{"compound": "SrZnPdGe2", "space_group": "I-4m2", "method": "PET-MAD-S 1.6 (machine-learned potential)", "isotropic shear modulus μ (Hill approximation) [GPa]": 35.35, "Hill-averaged Young's modulus [GPa]": 91.68, "C11 [GPa]": 129.8, "C12 [GPa]": 32.28, "C13 [GPa]": 58.04, "C33 [GPa]": 121.8}
{"compound": "V₄SiC₂P", "space_group": "P6̄m2", "method": "PET-OMAD-S (machine-learned potential)", "isotropic shear modulus μ (Hill approximation) [GPa]": 129.6, "Hill-averaged Young's modulus [GPa]": 322.8, "C11 [GPa]": 333.9, "C12 [GPa]": 110.3, "C13 [GPa]": 172.0, "C33 [GPa]": 337.4}